First-principles data

compound	space group	case	method	remark	result
C40 VSi₂	-	(0001) surface, t_film = 8.4 Å	DFT (PBEsol)	-	electronic density of states near the Fermi level (within about 0.2 eV) 0.663 states/eV per atom; spin polarization near EF -7.15 %; largest atomic spin magnetic moment 0.911 μB
ordered NiGe₀.₅Si₀.₅	No. 26	(010) surface, t_film = 5.6 Å	DFT (PBE)	-	electronic density of states near the Fermi level (within about 0.2 eV) 0.645 states/eV per atom
pyrite-type PdSe₂	-	(001) surface, t_film = 6.2 Å	WC	doubtful	electronic density of states near the Fermi level (within about 0.2 eV) 0.317 states/eV per atom
α-SnO	-	-	DFT (LDA)	-	electronic density of states near the Fermi level (within about 0.2 eV) 0.067 states/eV per atom
PdNiSi2	Pmm2	-	DFT (LDA)	-	electronic density of states near the Fermi level (within about 0.2 eV) 0.289 states/eV per atom; average Fermi velocity 6.108 10⁵ m/s
β-LiPb	No. 221	(110) surface, t_film = 14.9 Å	DFT (PBE)	-	electronic density of states near the Fermi level (within about 0.2 eV) 0.424 states/eV per atom
CuSnO₂	No. 99	sheet, 2L	PBEsol+D3	doubtful	electronic density of states near the Fermi level (within about 0.2 eV) 0.321 states/eV per atom
ordered Ti₀.₅Zr₀.₅C	No. 123	(110) surface, t_film = 15.9 Å	PW91	-	electronic density of states near the Fermi level (within about 0.2 eV) 0.164 states/eV per atom
TiCo₂Al	No. 123	(110) surface, t_film = 4.1 Å	vdW-DF-cx	-	electronic density of states near the Fermi level (within about 0.2 eV) 0.842 states/eV per atom
PbCdTe2	R-3m	(11-20) surface, 9.0 Å film	AM05	doubtful	electronic density of states near the Fermi level (within about 0.2 eV) 0.343 states/eV per atom
HfZr₂CN₂	No. 71	(010) surface, t_film = 9.2 Å	DFT (PBE)	-	electronic density of states near the Fermi level (within about 0.2 eV) 0.246 states/eV per atom
PdNiGe2	P21/m	-	DFT (PBEsol)	-	electronic density of states near the Fermi level (within about 0.2 eV) 0.368 states/eV per atom